First-principles data

The Mg-Cl pair (Mg on Cu's site and Cl on Cu's site) in Cu [Fm$\bar{3}$m] (108-site supercell, 3.57 Å apart, on lattice sites 3.57 Å apart, sharing 4 host neighbours) was studied in RPBE on rescaled r²SCAN geometries (remark: the same calculation in r2SCAN missed its lab check on indium's pairs in Cu and Ag), where its binding energy E$_b$ (positive values indicate an attractive interaction) equals -0.019 eV.
Within RPBE on r²SCAN+rVV10 geometries, one Au adatom on unsupported graphene with a divacancy whose 4 edge carbons are replaced in alternation by N and O (remark: the same calculation in r2SCAN+rVV10 missed its lab check) is found to have a depth of the deepest binding site below the free-atom energy (positive if bound) of 0.21 eV, an E$_{TS}$ − E$_{free}$ atom for penetration through the sheet of 1.31 eV, a relative energy of the deepest site (zero: adatom on pristine sheet) of -0.42 eV and a transition-state energy of through-layer migration, adatom on the pristine layer as reference of 1.10 eV.